Computed values

We ran DD-PBE0 on HSE06 geometries on C on Si's site next to Pt on Si's site in diamond cubic Si (Fd-3m) (charge -1, spin 1/2, about Cs symmetry, nucleus: Si with 4 Si at 2.35 to 2.39 Å, 5.44 Å from the atom with the most spin) (remark: the isotropic part lacks core polarization) and found that its isotropic ²⁹Si hyperfine coupling a is -39.9 MHz and its axial ²⁹Si hyperfine coupling b (A∥ = a + 2b) is -1.92 MHz.
When an oxygen–vacancy defect pair (O$_\text{i}$–V$_\text{Si}$) in 4H-silicon carbide (4H polytype, charge +1, spin 1/2, on the hexagonal site of Si, about Cs symmetry, nucleus: Si with 4 C at 1.88 to 1.89 Å, 4.59 Å from the atom with the most spin) is calculated with HSE06 (remark: a lower, rearranged state exists; the isotropic part lacks core polarization), the isotropic ²⁹Si hyperfine coupling a is -6.10 MHz and the axial ²⁹Si hyperfine coupling b (A∥ = a + 2b) is -1.28 MHz.
When a carbon–carbon defect pair (C$_\text{Si}$–C$_\text{Si}$) in β-silicon nitride (charge -1, spin 1/2, about C1 symmetry, nucleus: Si with 4 N at 1.73 to 1.78 Å, 2.99 Å from the atom with the most spin) is calculated with DD-PBE0 on HSE06 geometries (remark: this charge is never the stable one; the isotropic part lacks core polarization), the isotropic ²⁹Si hyperfine coupling a is -41.2 MHz and the axial ²⁹Si hyperfine coupling b (A∥ = a + 2b) is -2.70 MHz.